Computed values

Al6N4AsP (space group Cm, No. 8)
functional: PBE
calculated density: 3.303 g/cm^3
mean distance to the closest neighbouring atom: 1.994 Å
cell length a: 5.812 Å
unit-cell parameter b: 10.22 Å
cell parameter along the c axis: 5.812 Å
β (conventional cell): 109.5 deg

YScGeSiO7 (space group P1, No. 1)
functional: PBEsol
calculated density: 4.160 g/cm^3
mean distance to the closest neighbouring atom: 1.769 Å
cell length a: 4.793 Å
unit-cell parameter b: 5.483 Å
cell parameter along the c axis: 5.556 Å
average distance between Sc and its 6 nearest neighbours: 2.114 Å

WTeMo2O12 (space group Imm2, No. 44)
functional: LDA
calculated density: 5.367 g/cm^3
mean distance to the closest neighbouring atom: 1.852 Å
cell length a: 7.519 Å
unit-cell parameter b: 7.523 Å
cell parameter along the c axis: 7.607 Å
average distance between W and its 5 nearest neighbours: 1.864 Å

HfSiN2O (space group Cc, No. 9)
functional: LDA
calculated density: 5.626 g/cm^3
mean distance to the closest neighbouring atom: 1.717 Å
cell length a: 9.993 Å
unit-cell parameter b: 5.578 Å
cell parameter along the c axis: 5.309 Å
β (conventional cell): 91.34 deg

MgCd4ZnS6 (space group Pm, No. 6)
functional: LDA
calculated density: 4.460 g/cm^3
mean distance to the closest neighbouring atom: 2.413 Å
cell length a: 6.936 Å
unit-cell parameter b: 3.997 Å
cell parameter along the c axis: 9.826 Å
β (conventional cell): 90.08 deg

YSc3Cu4 (space group Im-3m)
functional: PBEsol
calculated density: 5.695 g/cm^3
mean distance to the closest neighbouring atom: 2.829 Å
cell length a: 6.532 Å
average distance between Y and its 8 nearest neighbours: 2.829 Å
average distance between Sc and its 8 nearest neighbours: 2.829 Å

LaIrCd (space group P-62m, No. 189)
functional: r²SCAN
calculated density: 10.69 g/cm^3
mean distance to the closest neighbouring atom: 2.917 Å
cell length a: 7.587 Å
cell parameter along the c axis: 4.148 Å
average distance between La and its 11 nearest neighbours: 3.257 Å

Sc4AlInN6 (space group C2/m, No. 12)
functional: PBEsol
calculated density: 5.113 g/cm^3
mean distance to the closest neighbouring atom: 2.162 Å
cell length a: 5.468 Å
unit-cell parameter b: 9.368 Å
cell parameter along the c axis: 5.459 Å
β (conventional cell): 109.6 deg